{"formula": "rock salt magnesium oxide", "case": "Hg substituting for Mg, charge -1, spin 1/2, about Oh symmetry, nucleus: Mg with 6 O at 1.93 to 2.13 Å, 4.29 Å from the atom with the most spin, mean of 6 alike", "xc": "HSE06 hybrid DFT", "C_Q(²⁵Mg) [MHz]": -11.0, "EFG asymmetry (V_xx − V_yy)/V_zz": 0.00, "integrated spin magnetization in the atom's Voronoi volume [electrons]": 0.007, "PAW-sphere s spin population of the atom [electrons]": 0.003, "PAW-sphere p spin population of the atom [electrons]": 0.002, "atomic d spin population ρ_d (PAW sphere) [electrons]": 0.001}